Calculated properties

ordered PtS0.5Se0.75Te0.75, bromine dopant on a tellurium site (site 1 of 3) in a sheet, on 1 of 6 sublattice sites by HSE06+D3(BJ) (remark: doubtful: it includes the strain energy of another functional's geometry) → ΔE_sub 0.36 eV
Sc3Te4 (space group No. 55), bromine dopant on a tellurium site (4-fold site), on 1 of 16 sublattice sites by r²SCAN+SOC (remark: doubtful: it includes the strain energy of another functional's geometry) → ΔE_sub -0.27 eV
Tl2CrFeF6 (space group No. 139), zinc dopant on a thallium site, on 1 of 6 sublattice sites by r2SCAN → ΔE_sub 1.98 eV
CoNi2Sb (space group P4/mmm), Pb substituting for Sb, 1 in 8 by HSE06 → ΔE_sub 1.42 eV
YCuBC (space group No. 129), nickel dopant on a copper site, on 1 of 8 sublattice sites by HSE06 → ΔE_sub -0.55 eV
AgHg2AlS4 (space group I-42m), Zn substituting for Ag, 1 in 5 by MACE-MPA-0 (machine-learned potential) → ΔE_sub -0.54 eV
Ga3PSb2 (space group No. 146), indium dopant on a gallium site (site 3 of 4), on 1 of 24 sublattice sites by PBEsol → ΔE_sub 0.43 eV
MgSc2Zn (space group P4mm), Al substituting for Zn, 1 in 8 by PET-MAD-S 1.6 (machine-learned potential) → ΔE_sub 0.06 eV
Hf2NbVN4 (space group P3m1), C substituting for N (next to 3 Nb and 3 V), 1 in 16 by PBEsol → ΔE_sub 1.31 eV
Zr3GeO8 (space group I-42m), Cr substituting for Ge, 1 in 4 by PBEsol → ΔE_sub 0.28 eV
Ta2Si (space group No. 140), iridium dopant on a silicon site, on 1 of 8 sublattice sites by BEEF-vdW → ΔE_sub 0.44 eV
ZrNbMoN3 (space group No. 164), indium dopant on a molybdenum site, on 1 of 8 sublattice sites by HSE06 → ΔE_sub 2.24 eV
Mo3Cr (space group No. 123), niobium dopant on a molybdenum site (14-fold site), on 1 of 24 sublattice sites by r2SCAN → ΔE_sub -0.31 eV
TaRuCu2 (space group No. 139), cobalt dopant on a ruthenium site, on 1 of 9 sublattice sites by HSE06 (remark: doubtful: it includes the strain energy of another functional's geometry) → ΔE_sub 1.37 eV
TaSn3SSe7 (space group No. 156), niobium dopant on a tantalum site, on 1 of 4 sublattice sites by MACE-MPA-0 (machine-learned potential) (remark: doubtful: it includes the strain energy of another functional's geometry) → ΔE_sub -0.18 eV
Mg2CrRh5B2 (space group No. 127), carbon dopant on a boron site, on 1 of 8 sublattice sites by r²SCAN+rVV10 (remark: not the ground state; doubtful: it includes the strain energy of another functional's geometry) → ΔE_sub 1.83 eV
Ti2IrPdCu2Al2 (space group No. 115), lithium dopant on a palladium site, on 1 of 4 sublattice sites by r²SCAN+rVV10 → ΔE_sub 1.95 eV
TiNb2Al2 (space group P4/mbm), Mn substituting for Ti, 1 in 6 by PBEsol → ΔE_sub 1.11 eV
ordered K1.5Na0.5AuSb (space group No. 6), lead dopant on a gold site, on 1 of 8 sublattice sites by rev-vdW-DF2 (remark: doubtful: it includes the strain energy of another functional's geometry) → ΔE_sub 1.02 eV
La2Rh3Zn (space group No. 166), aluminum dopant on a zinc site, on 1 of 4 sublattice sites by PET-MAD-S 1.6 (machine-learned potential) → ΔE_sub -0.93 eV
Ba2MgAg3Zn4 (space group C222), Al substituting for Zn (site 1 of 3), 1 in 12 by PET-OMAD-S (machine-learned potential) → ΔE_sub -0.13 eV
Sr8Bi4OF2 (space group No. 139), germanium dopant on a bismuth site (14-fold site), on 1 of 8 sublattice sites by r2SCAN → ΔE_sub 2.07 eV
Mg2InBi (space group Pmmn), Hg substituting for In, 1 in 8 by WC (remark: doubtful: it includes the strain energy of another functional's geometry) → ΔE_sub -0.36 eV
ordered In1.5Ga0.5O3 (space group No. 148), zinc dopant on a gallium site (site 2 of 2), on 1 of 4 sublattice sites by PBEsol → ΔE_sub 3.09 eV